First-principles data

PBEsol ΔSCF on r²SCAN+rVV10 geometries run on W(110) (clean surface), surface W atom (bonded to 10 W, and to Cl and Si of the adsorbate; 0.1 Å above the adsorbate-free surface's top heavy atom; one of 5 alike) beside reacted Si2Cl6 (split into ClSi (on W), Cl2Si (on W) and 3 × Cl (on W)), at a coverage of 0.88/nm² (remark: its lab check passed, but had no case like this; other products may be lower) finished: W 4f7/2 BE (vs. E_F, one-point calibration to experiment) = 31.33 eV, W 4f7/2 binding energy shift relative to the substrate peak = -0.06 eV